DFT results

A neutral S vacancy (site 1 of 3) in Al4SeS3 (P3m1) (32-atom cell) was studied in r2SCANh, where its calculated largest spacing between adjacent energy levels near the Fermi level equals 1.476 eV and its calculated energy gap between occupied and unoccupied states equals 1.476 eV.

Within PBE+D3(BJ), LaAlO3 (Imma) is found to have a calculated largest spacing between adjacent energy levels near the Fermi level of 3.801 eV and a calculated energy gap between occupied and unoccupied states of 3.801 eV. Experiment gives LaAlO3 (perovskite) a band gap of 5.6 eV (d-state bandgap).

A Cd$_{Hg}$ center (site 2 of 2) in Hg$_6$Si$_2$O$_7$ (C2/m) (x_Cd = 16.7%) was studied in DFT (PBEsol), where its calculated largest spacing between adjacent energy levels near the Fermi level equals 1.071 eV and its calculated energy gap between occupied and unoccupied states equals 1.071 eV.

Within PBE0, a Cd$_{Cu}$ center in copper scandium gallium oxide (Cu$_2$ScGaO$_4$) (P$\bar{3}$m1) (x_Cd = 12.5%) is found to have a calculated largest spacing between adjacent energy levels near the Fermi level of 1.673 eV and a calculated energy gap between occupied and unoccupied states of 0.000 eV.